Computed values

## low-cristobalite SiO2 (101) facet terminated by single silanols at 4.9/nm², surface O atom (bonded to Si, and to Mg of the adsorbate; 0.3 Å below the adsorbate-free surface's top heavy atom) beside the adsorbed product of the step Mg-O-H* + Hf(NMe2)4 → Mg-O-Hf(NMe2)3* + HNMe2 (earlier: MgCp2 binds at O-H and loses Cp as CpH, then H2O replaces the grafted group's Cp with OH, releasing CpH), surface concentration Γ = 0.61 nm⁻²
r2SCAN ΔSCF on r2SCAN+rVV10 geometries results
remark: its lab check passed, but had no case like this; the product may have lower forms
core-level O 1s binding energy (from the vacuum level of the adsorbate-free surface, calibrated to one measured line): 535.77 eV
core-level O 1s binding-energy shift (relative to the substrate's own line): -2.20 eV
initial-state part of the O 1s shift (relative to the substrate's own line): -1.95 eV
final-state (screening) part of the O 1s shift (relative to the substrate's own line): -0.25 eV